Computed values

amorphous InGaZnO4, Zn atom (bonded to 4 O; 2.46 Å from the defect) at an O vacancy holding two H (charge +2; as one H on metal and a hydroxyl; the missing O was bonded to 2 In, 1 Ga and 1 Zn; nearest metals Ga at 2.0 Å, In at 2.2 Å, Zn at 2.5 Å, In at 2.5 Å and Zn at 3.2 Å)
functional: HSE06 on r2SCAN geometries
remark: such values missed their lab check; a learned potential made the glass
quadrupole coupling C_Q of ⁶⁷Zn: -22.9 MHz